Simulation summary

Within r²SCAN+rVV10, CrO3 in Ama2 (-3.6% biaxial strain in the (001) plane, other dimensions held) is found to have a hole effective mass m_h* harmonically averaged over directions of 2.047 m0, a strain-induced change in total energy of 9.643 meV atom⁻¹ and a half-trace of the in-plane stress tensor (compression negative) of -3.450 GPa.
Li2Sn2O5 in Ccc2 was studied in PBE+D3(BJ), where its hole effective mass m_h* harmonically averaged over directions equals 3.284 m0.
Within vdW-DF-cx, alpha-Ga2O3 (+2.4% uniaxial strain along [11-20]) (remark: doubtful) is found to have a hole effective mass m_h* harmonically averaged over directions of 1.335 m0.
GaAl6PAs6 in Imm2 (+4.5% shear strain between [010] and [100]) was studied in PBE, where its hole effective mass m_h* harmonically averaged over directions equals 0.231 m0, its strain-induced change in total energy equals 4.187 meV atom⁻¹ and its τ equals 1.286 GPa.
SnSrHfTiO6 in Pmm2 was studied in LDA+U, where its hole effective mass m_h* harmonically averaged over directions equals 0.548 m0.
Within r²SCAN, Na2AgBi3S6 in No. 12 (+0.5% biaxial strain in the (001) plane) is found to have a hole effective mass m_h* harmonically averaged over directions of 0.513 m0.
Within r²SCAN, CdSnMgO3 in P4mm (at 6 GPa) is found to have a hole effective mass m_h* harmonically averaged over directions of 0.620 m0.
Pb2HfZrO6 in R3m (+1% uniaxial strain along [11-20], other dimensions held) was studied in PBE (remark: doubtful), where its hole effective mass m_h* harmonically averaged over directions equals 0.765 m0.
Within GLLB-SC, Cd2Zn2S3Se in No. 156 is found to have a hole effective mass m_h* harmonically averaged over directions of 0.443 m0.
Within PBE, HfGe2SiO8 in No. 65 is found to have a hole effective mass m_h* harmonically averaged over directions of 1.744 m0.
RbCuH2O2 in No. 5 (on the lattice of KCuH2O2) was studied in PBEsol (remark: doubtful), where its hole effective mass m_h* harmonically averaged over directions equals 4.962 m0.
KAgBr2 in No. 164 (on the lattice of KAgCl2) was studied in LDA, where its hole effective mass m_h* harmonically averaged over directions equals 0.749 m0.
rutile TiO2 (+1.5% biaxial strain in the (001) plane) was studied in PBEsol, where its hole effective mass m_h* harmonically averaged over directions equals 6.830 m0. When unstrained TiO2 (anatase, I41/amd) is measured, the hole mass is 0.8 m_e (298 K).
Within r²SCAN, Pb3ZrTi2O9 in No. 25 (+2% biaxial strain in the (001) plane) (remark: doubtful) is found to have a hole effective mass m_h* harmonically averaged over directions of 0.570 m0.
A sheet of PbCl2 (on the lattice of PbBr2) was studied in PBE, where its hole effective mass m_h* harmonically averaged over directions equals 1.666 m0.
B3NPAs in No. 156 was studied in LDA, where its hole effective mass m_h* harmonically averaged over directions equals 0.289 m0.
CaSnTi2O6 in No. 123 was studied in revTPSS, where its hole effective mass m_h* harmonically averaged over directions equals 0.790 m0.
Within PBEsol, InScN2 in No. 156 (remark: doubtful) is found to have a hole effective mass m_h* harmonically averaged over directions of 0.583 m0.
Within PBE+D3(BJ), InAl4P2As3 in No. 160 (+2% uniaxial strain along [0001], other dimensions held) is found to have a hole effective mass m_h* harmonically averaged over directions of 0.293 m0.
alpha-quartz-type FePO4 (-1.5% biaxial strain in the (11-20) plane) was studied in SCAN (remark: not the ground state; doubtful: the result may have an error that comes from the set-up or the analysis), where its hole effective mass m_h* harmonically averaged over directions equals 3.525 m0.
Within WC, MgGeO3 in No. 12 (+1.5% uniaxial strain along [100]) is found to have a hole effective mass m_h* harmonically averaged over directions of 3.065 m0.
In3AlP4 in No. 215 (+2.4% biaxial strain in the (001) plane) was studied in PBE, where its hole effective mass m_h* harmonically averaged over directions equals 0.202 m0 and its half-trace of the in-plane stress tensor (compression negative) equals 2.101 GPa.
HfZr2TiO8 in No. 6 was studied in PBEsol, where its hole effective mass m_h* harmonically averaged over directions equals 2.765 m0.
An ultrathin sheet of GeSnI4 was studied in PBEsol+D3 (remark: doubtful), where its hole effective mass m_h* harmonically averaged over directions equals 1.205 m0.